Computed values

compound & space group & theory & result \\
\hline
Tl$_3$Sc$_2$SbS$_6$ & C2/m & r2SCAN & m$_h$ at 3° to the (001) plane normal 0.27 m0; hole eff. mass (b direction) 0.70 m0; hole effective mass at 3° from the a axis 0.73 m0 \\
KVI4 & P-1 & r2SCAN+U+rVV10 & hole effective mass along the a axis 0.52 m0; m$_h$* at 12° from [011] 2.0 m0; m$_h$* at 18° from [01$\bar{1}$] 24 m0 \\
C16H20FeLiN & P-1 & r2SCAN+rVV10 & [111] hole mass 6.9 m0 \\
AuCrF$_6$ & R$\bar{3}$ & r2SCAN+U & effective hole mass parallel to the ab plane 5.3 m0; hole effective mass along the c axis 4.6 m0 \\
Sm$_2$OS$_2$ & P2$_1$/c & r2SCAN & hole eff. mass (11° from c) 0.50 m0; hole eff. mass (b direction) 2.8 m0; effective hole mass along a direction tilted 11° from the normal to the b–c plane 3.3 m0 \\
Ca(NH2SO3)2·4H2O & C2/c & r2SCAN+rVV10 & m$_h$* at 9° from [10$\bar{1}$] 32 m0 \\
In$_2$SiTe$_6$ & C2/c & r2SCAN+rVV10 & m$_h$ at 27° to the (001) plane normal 0.67 m0; hole eff. mass (b direction) 1.5 m0; m$_h$* at 7° from [10$\bar{1}$] 3.4 m0 \\
(NH$_4$)$_2$Si(NH$_3$)S$_3$·2NH$_3$ & P$\bar{1}$ & r2SCAN+rVV10 & m$_h$* at 24° from [01$\bar{1}$] 17 m0; m$_h$* at 15° from [011] 28 m0; hole effective mass at 8° from the a axis 38 m0 \\